monoclinic YB₁₂H₁₂ (No. 15) was studied in DFT-r2SCAN, where its net moment equals 0.00 μB/atom.

C4H8N2O (P21/c) was studied in DFT-HSE06, where its calculated band gap equals 6.29 eV.